Calculated properties

## orthorhombic CoPtAuCu (Pmm2, #25)
SevenNet-0 (machine-learned potential) results
remark: without LO-TO splitting
ω_max(Γ): 169 cm⁻¹

## Al3SbAs2 (P3m1), (11-20) surface, 6.3 Å film
WC results
ionisation energy: 5.0 eV

## trigonal GaAl2N3 (P3m1, #156), neutral N vacancy (next to 1 Al and 3 Ga), 24-atom cell, chemical potentials of the pure elements
r2SCAN meta-GGA results
remark: doubtful: it includes the strain energy of another functional's geometry
formation energy E_f: 4.3 eV

## triclinic Ga2BSbP2 (P1, #1)
DFT-LDA results
avg. NN distance (Sb): 2.267 Å

## orthorhombic Sb2S3 (Pnma, #62), nanosheet, 2-layer
r²SCAN+rVV10 results
ionisation energy: 5.5 eV

## BaGa2 (P4/nmm), Cd substituting for Ga (site 2 of 2), 1 in 16
DFT (PBEsol) results
average DOS within approximately ±0.4 eV of the Fermi level: 0.357 states/eV per atom

## H4MgMnO4, nanosheet
HSE06 hybrid DFT results
remark: not the ground state
magnetic moment: 0.5 μ_B/atom

## In2GaP3 (I-4m2), (100) surface, 4.0 Å film
DFT (PBE) results
conduction band minimum below the vacuum level: 3.6 eV